First-principles data

crystal; method; remark; SD over sites of the lowest one-hop vacancy diffusion barrier, charge state +2 [eV]
V_O in a-InGaZnO4 (cooling rate 3 K/ps); HISS; "a learned potential made the glass; not checked against measurements"; 0.47